Calculated properties

## amorphous gallium-zinc oxide (1:2 Ga:Zn), Zn atom (bonded to 4 O; 1.84 Å from the defect) at an O vacancy (charge +2; the missing O was bonded to 1 Ga and 2 Zn; nearest metals Zn at 1.8 Å, Ga at 1.9 Å, Zn at 2.2 Å, Ga at 3.1 Å and Zn at 3.4 Å)
DFT-r2SCAN results
remark: such values missed their lab check; a learned potential made the glass; includes a lasting rearrangement of the glass
electric quadrupole interaction constant C_Q(⁶⁷Zn): 13.7 MHz
EFG tensor asymmetry: 0.56

## amorphous In-Ga-Zn oxide (In:Ga:Zn = 3:2:1), Zn atom (with a share of the trapped electrons; neighbours O at 1.94, 2.00 and 2.19 Å; nearest metal Ga at 2.53 Å; 1.48 Å from the defect) at an O vacancy (charge 0; the missing O was bonded to 1 In, 1 Ga and 1 Zn; nearest metals Zn at 1.5 Å, Ga at 1.7 Å, In at 2.5 Å, In at 3.1 Å and Ga at 3.4 Å)
LAK on r2SCAN geometries results
remark: such values missed their lab check; a learned potential made the glass
electric quadrupole interaction constant C_Q(⁶⁷Zn): 25.0 MHz
EFG tensor asymmetry: 0.76

## amorphous In-Zn oxide (In:Zn = 1:2), Zn atom (bonded to 4 O at 1.90 to 2.20 Å), defect-free, quenched sample 3
DFT-r2SCAN results
remark: such values missed their lab check; a learned potential made the glass
electric quadrupole interaction constant C_Q(⁶⁷Zn): -26.1 MHz
EFG tensor asymmetry: 0.84

## amorphous indium-zinc oxide (1:3 In:Zn), Zn atom (bonded to 4 O at 1.88 to 2.02 Å), defect-free, quenched sample 5
DFT-r2SCAN results
remark: such values missed their lab check; a learned potential made the glass
electric quadrupole interaction constant C_Q(⁶⁷Zn): 23.9 MHz
EFG tensor asymmetry: 0.45

## a-In–Ga–Zn–O with cation ratio In:Ga:Zn = 1:2:1, Zn atom (bonded to 5 O; 3.62 Å from the defect) at an O vacancy (charge 0; the missing O was bonded to 1 In and 2 Ga; nearest metals Ga at 1.6 Å, Ga at 1.6 Å, In at 2.9 Å, Ga at 3.1 Å and Zn at 3.1 Å)
HSE06 on r2SCAN geometries results
remark: such values missed their lab check; a learned potential made the glass
electric quadrupole interaction constant C_Q(⁶⁷Zn): -23.5 MHz

## amorphous gallium-zinc oxide (1:1 Ga:Zn), Zn atom (bonded to 4 O; 3.90 Å from the defect) at interstitial H (charge -1; as H on metal; nearest metals Zn at 1.6 Å, Zn at 1.7 Å, Ga at 3.2 Å, Ga at 3.2 Å and Ga at 3.5 Å)
LAK on r2SCAN geometries results
remark: such values missed their lab check; a learned potential made the glass; usually not the lowest form at this charge; includes a lasting rearrangement of the glass
electric quadrupole interaction constant C_Q(⁶⁷Zn): 25.5 MHz

## a-In–Ga–Zn–O with cation ratio In:Ga:Zn = 2:1:2, Zn atom (bonded to 4 O; 2.64 Å from the defect) at an O vacancy holding two H (charge +2; as one H on metal and a hydroxyl; the missing O was bonded to 2 In and 1 Zn; nearest metals In at 1.8 Å, Zn at 2.5 Å, Zn at 2.7 Å, In at 2.8 Å and Zn at 3.2 Å)
HSE06 on r2SCAN geometries results
remark: such values missed their lab check; a learned potential made the glass; the structure isn't a minimum in HSE06; includes a lasting rearrangement of the glass
electric quadrupole interaction constant C_Q(⁶⁷Zn): -26.0 MHz

## a-In–Ga–Zn–O with cation ratio In:Ga:Zn = 1:1:2, Zn atom (bonded to 4 O; 3.19 Å from the defect) at interstitial H (charge -1; as H on metal; nearest metals Ga at 1.7 Å, In at 1.9 Å, Zn at 2.8 Å, Zn at 2.9 Å and Zn at 3.2 Å)
DFT-r2SCAN results
remark: such values missed their lab check; a learned potential made the glass; usually not the lowest form at this charge
electric quadrupole interaction constant C_Q(⁶⁷Zn): -29.7 MHz
EFG tensor asymmetry: 0.45

## amorphous gallium-zinc oxide (1:5 Ga:Zn), Zn atom (bonded to 4 O; 3.48 Å from the defect) at an O vacancy (charge +2; the missing O was bonded to 1 Ga and 2 Zn; nearest metals Zn at 1.8 Å, Zn at 1.8 Å, Ga at 2.9 Å, Zn at 3.1 Å and Zn at 3.5 Å)
DFT-r2SCAN results
remark: such values missed their lab check; a learned potential made the glass
electric quadrupole interaction constant C_Q(⁶⁷Zn): 19.8 MHz
EFG tensor asymmetry: 0.43

## a-In–Ga–Zn–O with cation ratio In:Ga:Zn = 1:3:6, Zn atom (bonded to 4 O; 3.14 Å from the defect) at interstitial H (charge -1; as a hydroxyl; nearest metals Ga at 2.5 Å, Zn at 2.5 Å, In at 3.0 Å, In at 3.0 Å and Ga at 3.0 Å)
LAK on r2SCAN geometries results
remark: such values missed their lab check; a learned potential made the glass; it may ionize in a larger cell; metals trap two of the electrons, and in HSE06 such forms are almost never as stable as charge +1
electric quadrupole interaction constant C_Q(⁶⁷Zn): 13.0 MHz

## amorphous indium-zinc oxide (1:5 In:Zn), Zn atom (bonded to 4 O; 2.18 Å from the defect) at an O vacancy (charge 0; the missing O was bonded to 4 Zn; nearest metals Zn at 1.6 Å, Zn at 1.8 Å, Zn at 1.8 Å, Zn at 2.2 Å and Zn at 2.7 Å)
LAK on r2SCAN geometries results
remark: such values missed their lab check; a learned potential made the glass; it may ionize in a larger cell
electric quadrupole interaction constant C_Q(⁶⁷Zn): 18.6 MHz

## amorphous In-Ga-Zn oxide (In:Ga:Zn = 1:4:1), Zn atom (bonded to 3 O and 1 H; to 5 O without the defect; 1.71 Å from the defect) at an O vacancy holding two H (charge +2; as one H on metal and a hydroxyl; the missing O was bonded to 1 In, 1 Ga and 2 Zn; nearest metals Zn at 1.9 Å, Zn at 2.0 Å, Ga at 2.2 Å, In at 2.4 Å and Ga at 3.5 Å)
DFT-r2SCAN results
remark: such values missed their lab check; a learned potential made the glass; the structure isn't a minimum in HSE06
electric quadrupole interaction constant C_Q(⁶⁷Zn): -24.2 MHz
EFG tensor asymmetry: 0.88

## a-In–Ga–Zn–O with cation ratio In:Ga:Zn = 2:1:3, Zn atom (bonded to 3 O; to 4 O without the defect; 2.57 Å from the defect) at interstitial H (charge -1; as a hydroxyl; nearest metals Zn at 2.3 Å, Zn at 2.3 Å, Zn at 2.5 Å, Zn at 2.6 Å and Zn at 2.8 Å)
LAK on r2SCAN geometries results
remark: such values missed their lab check; a learned potential made the glass; metals trap two of the electrons, and in HSE06 such forms are almost never as stable as charge +1; includes a lasting rearrangement of the glass
electric quadrupole interaction constant C_Q(⁶⁷Zn): 15.3 MHz

## melt-quenched amorphous InGaZnO4 (quench rate 270 K/ps), Zn atom (bonded to 4 O; to 3 O without the defect; 2.52 Å from the defect) at interstitial H (charge +1; as a hydroxyl; nearest metals Zn at 2.3 Å, Zn at 2.5 Å, Ga at 2.7 Å, Ga at 3.0 Å and In at 3.0 Å)
DFT-r2SCAN results
remark: such values missed their lab check; a learned potential made the glass
electric quadrupole interaction constant C_Q(⁶⁷Zn): 17.6 MHz
EFG tensor asymmetry: 0.15

## amorphous In-Zn oxide (In:Zn = 2:1), Zn atom (bonded to 5 O; to 4 O without the defect; 2.69 Å from the defect) at interstitial H (charge -1; as a hydroxyl; nearest metals Zn at 2.4 Å, Zn at 2.7 Å, Zn at 2.7 Å, In at 2.8 Å and In at 2.9 Å)
DFT-r2SCAN results
remark: such values missed their lab check; a learned potential made the glass; it may ionize in a larger cell; metals trap two of the electrons, and in HSE06 such forms are almost never as stable as charge +1; includes a lasting rearrangement of the glass
electric quadrupole interaction constant C_Q(⁶⁷Zn): 9.0 MHz
EFG tensor asymmetry: 0.55

## amorphous indium-zinc oxide (1:1 In:Zn), Zn atom (bonded to 4 O; 2.56 Å from the defect) at interstitial H (charge -1; as a hydroxyl; nearest metals Zn at 2.6 Å, Zn at 2.6 Å, In at 2.7 Å, In at 2.7 Å and Zn at 3.0 Å)
LAK on r2SCAN geometries results
remark: such values missed their lab check; a learned potential made the glass; it may ionize in a larger cell; metals trap two of the electrons, and in HSE06 such forms are almost never as stable as charge +1; includes a lasting rearrangement of the glass; the sign means little, as η is near 1
electric quadrupole interaction constant C_Q(⁶⁷Zn): 33.0 MHz